DFT results

Task: estimate the DFT-r2SCAN result for a Zn atom (bonded to 4 O; 2.54 Å from the defect) at interstitial H (charge +1; as a hydroxyl; nearest metals Zn at 2.5 Å, In at 2.6 Å, Ga at 2.9 Å, Zn at 2.9 Å and Zn at 3.1 Å) in amorphous InGaZnO4 (cooled at 3 K/ps) (remark: not checked against measurements; a learned potential made the glass; includes a lasting rearrangement of the glass; without the cell's charged background, about 0.2 eV higher per unit of positive charge; with the core hole its sign may differ).
Answer: initial-state Zn 1s core-level binding energy shift relative to the Zn average in the defect-free film 0.27 eV and ΔEB(Zn 1s, initial state) with respect to the same site in the defect-free cell -0.09 eV